{"formula": "SmIrIn2", "sg": "Cmcm", "xc": "DFT (r2SCAN)", "superconducting critical temperature T_c at μ* = 0.10 without 4f magnetic moments [K]": 1.1, "superconducting critical temperature T_c at μ* = 0.16 without 4f magnetic moments [K]": 0.31}
{"formula": "TbIr2Si2", "sg": "I4/mmm", "xc": "DFT (r2SCAN)", "superconducting critical temperature T_c at μ* = 0.10 without 4f magnetic moments [K]": 0.37, "superconducting critical temperature T_c at μ* = 0.16 without 4f magnetic moments [K]": 0.00}
{"formula": "ZrNiAl-type ErPdAl", "xc": "DFT (r2SCAN)", "superconducting critical temperature T_c at μ* = 0.10 without 4f magnetic moments [K]": 1.2, "superconducting critical temperature T_c at μ* = 0.16 without 4f magnetic moments [K]": 0.33}
{"formula": "SmCuIn", "sg": "P-62m", "xc": "DFT (r2SCAN)", "superconducting critical temperature T_c at μ* = 0.10 without 4f magnetic moments [K]": 0.00, "superconducting critical temperature T_c at μ* = 0.16 without 4f magnetic moments [K]": 0.00}
{"formula": "ErNi4B", "sg": "P6/mmm", "xc": "DFT (r2SCAN)", "superconducting critical temperature T_c at μ* = 0.10 without 4f magnetic moments [K]": 0.00, "superconducting critical temperature T_c at μ* = 0.16 without 4f magnetic moments [K]": 0.00}
{"formula": "Sm2Pd2Pb", "sg": "P4/mbm", "xc": "DFT (r2SCAN)", "superconducting critical temperature T_c at μ* = 0.10 without 4f magnetic moments [K]": 0.43, "superconducting critical temperature T_c at μ* = 0.16 without 4f magnetic moments [K]": 0.00}